DFT results

r²SCAN+rVV10 gives C₆H₁₂N₅NaO₅ in P1̄ a heat of formation of -0.5 eV/atom.

r²SCAN gives In₃YS₆ in P2₁/m a heat of formation of -1.1 eV/atom.

r²SCAN gives AuNiMg₂N in P4/mmm a heat of formation of -0.5 eV/atom.

r²SCAN gives Cu₃CoSc₄ in P4/mmm a heat of formation of -0.3 eV/atom.

r²SCAN gives Al₂PtMg in Cmcm a heat of formation of -0.8 eV/atom.

r²SCAN+rVV10 predicts that Y₆SiAs₂Te₃ in C2/m has a heat of formation of -1.6 eV/atom.

r²SCAN predicts that ZnPtRhNb in I4̄m2 has a heat of formation of -0.6 eV/atom.

r²SCAN predicts that BaGeN in C2/m has a heat of formation of -0.6 eV/atom.

r²SCAN+rVV10 gives EuKBr₃ in R3̄ a heat of formation of -2.2 eV/atom.

r²SCAN gives PtScGe in Pnma a heat of formation of -1.1 eV/atom.

r²SCAN predicts that Al₆AgLa in P4/mmm has a heat of formation of -0.3 eV/atom.

r²SCAN predicts that ZnRh₄Ni₄ in I4/mmm has a heat of formation of 0.0 eV/atom.

r²SCAN gives Ni6B2As in Immm a heat of formation of -0.2 eV/atom.

r²SCAN+rVV10 predicts that C₁₄H₁₅ClN₂OPd in P1̄ has a heat of formation of -0.1 eV/atom.

r²SCAN gives Al₃RuCo₂ in P4/mmm a heat of formation of -0.6 eV/atom.

r²SCAN+U predicts that Pb₃Cr₂P₄O₁₆ in P2₁/c has a heat of formation of -2.3 eV/atom.

r²SCAN gives UAg₂CaS₄ in Cm a heat of formation of -1.3 eV/atom.

r²SCAN predicts that Au₅Pd₂Ca₄ in P2/m has a heat of formation of -0.7 eV/atom.

r²SCAN predicts that ZnIr₃RhB₃ in Pmmm has a heat of formation of -0.3 eV/atom.

r²SCAN+U+rVV10 predicts that Fe₂SrTlBr₈ in P1 has a heat of formation of -1.1 eV/atom.

r²SCAN gives Rh₅Ni₅Cr₂ in C2/m a heat of formation of 0.0 eV/atom.

r²SCAN predicts that SrPt5Au7 in Imm2 has a heat of formation of -0.2 eV/atom.

r²SCAN predicts that Ba8PdZn2 in C2/m has a heat of formation of -0.1 eV/atom.

r²SCAN predicts that InNb in I4/mmm has a heat of formation of -0.1 eV/atom.

r²SCAN+rVV10 predicts that FeLa₆As₂ in P6̄2m has a heat of formation of -0.7 eV/atom.

r²SCAN predicts that ordered K₀.₇₅Na₀.₂₅H in Cmmm has a heat of formation of -0.3 eV/atom.

r²SCAN+U gives SrCuC₂O₆ in P1̄ a heat of formation of -1.9 eV/atom.

r²SCAN gives PuAg₃I₂F₆ in C2/m a heat of formation of -2.0 eV/atom.

r²SCAN gives Cu₃BiSe₃ in R3̄ a heat of formation of -0.2 eV/atom. When Cu3BiSe3 (phase not stated) is measured, the formation enthalpy is -155.9 kJ/mol (298 K, EMF).

r²SCAN predicts that MnGaAl2 in I4/mmm has a heat of formation of -0.2 eV/atom.

r²SCAN gives Bi₂SnZr₆ in P6̄2m a heat of formation of -0.5 eV/atom.

r²SCAN gives Ni₄Ti₂ZrAs₄ in Pm a heat of formation of -0.8 eV/atom.